First-principles data

Al(Me-amd)Cl2/NiAl(110) (Al/Ni termination), Me-amd: N,N'-dimethylacetamidinate
functional: optB88-vdW//rev-vdW-DF2
remark: the same calculation in rev-vdW-DF2 missed its lab check on binding energies
harmonic Gibbs free energy of adsorption at 10 Pa and 200 °C: -0.13 eV
harmonic Gibbs free energy of adsorption at 10 Pa and 300 °C: 0.18 eV

CH3CH2CH2CH3 adsorbed on Al-terminated Ni2Al3(10-11)
functional: r2SCAN+rVV10//rev-vdW-DF2
remark: the same calculation in rev-vdW-DF2 missed its lab check on binding energies
harmonic Gibbs free energy of adsorption at 10 Pa and 200 °C: 0.69 eV
harmonic Gibbs free energy of adsorption at 10 Pa and 300 °C: 0.91 eV
harmonic Gibbs free energy of adsorption at 10 Pa and 400 °C: 1.12 eV

Al(N(CH3)2)2Cl adsorbed on Al/Cu-terminated θ-CuAl2(101)
functional: r2SCAN+rVV10//rev-vdW-DF2
remark: the same calculation in rev-vdW-DF2 missed its lab check on binding energies
harmonic Gibbs free energy of adsorption at 10 Pa and 200 °C: -1.24 eV
harmonic Gibbs free energy of adsorption at 10 Pa and 300 °C: -0.92 eV
harmonic Gibbs free energy of adsorption at 10 Pa and 400 °C: -0.61 eV

vtms adsorbed on Al/Cu-terminated η2-CuAl(001) (axes b < c < a), vtms: vinyltrimethylsilane, SiC5H12
functional: rev-vdW-DF2
remark: this method missed its lab check on binding energies
harmonic Gibbs free energy of adsorption at 10 Pa and 200 °C: -0.30 eV
harmonic Gibbs free energy of adsorption at 10 Pa and 300 °C: -0.02 eV
harmonic Gibbs free energy of adsorption at 10 Pa and 400 °C: 0.27 eV

Zn(C2H5)2/Pt(111)
functional: r2SCAN+rVV10//rev-vdW-DF2
remark: the same calculation in rev-vdW-DF2 missed its lab check on binding energies; some starts fell apart, so it may be short-lived
harmonic Gibbs free energy of adsorption at 10 Pa and 200 °C: -0.71 eV
harmonic Gibbs free energy of adsorption at 10 Pa and 300 °C: -0.47 eV
harmonic Gibbs free energy of adsorption at 10 Pa and 400 °C: -0.22 eV

SiF2I2 adsorbed on Si-terminated ZrSi2(021) (axes c < a < b)
functional: optB88-vdW//rev-vdW-DF2
remark: the same calculation in rev-vdW-DF2 missed its lab check on binding energies; some starts fell apart, so it may be short-lived
harmonic Gibbs free energy of adsorption at 10 Pa and 200 °C: 0.61 eV
harmonic Gibbs free energy of adsorption at 10 Pa and 300 °C: 0.87 eV
harmonic Gibbs free energy of adsorption at 10 Pa and 400 °C: 1.12 eV

CH3OH adsorbed on the Al/Ru-terminated RuAl(110) surface
functional: optB88-vdW//rev-vdW-DF2
remark: the same calculation in rev-vdW-DF2 missed its lab check on binding energies
harmonic Gibbs free energy of adsorption at 10 Pa and 200 °C: 0.47 eV
harmonic Gibbs free energy of adsorption at 10 Pa and 300 °C: 0.70 eV
harmonic Gibbs free energy of adsorption at 10 Pa and 400 °C: 0.93 eV

CH3C(CH2)NCH2/NiSi(010) (Ni/Si-terminated, axis convention b < a < c)
functional: r2SCAN+rVV10//rev-vdW-DF2
remark: the same calculation in rev-vdW-DF2 missed its lab check on binding energies
harmonic Gibbs free energy of adsorption at 10 Pa and 200 °C: -2.49 eV
harmonic Gibbs free energy of adsorption at 10 Pa and 300 °C: -2.19 eV
harmonic Gibbs free energy of adsorption at 10 Pa and 400 °C: -1.89 eV